First-principles data

formula & space group & theory & result & experiment \\
\hline
BaGe2 & P-3m1 & r²SCAN & computed bandgap 0.00 eV & BaGe2 (orthorhombic, Pnma): band gap 1.0 eV \\
LaRhIn & P-62m & PBE & magnetic moment per atom 0.00 μB/atom & - \\
Rb2PdS3 & C2/c & optB86b-vdW & ΔEf -0.88 eV atom⁻¹ & - \\
BaSrHg2O4 & C2/m & HSE06 & computed minimum vertical gap between the valence and conduction bands 4.04 eV & - \\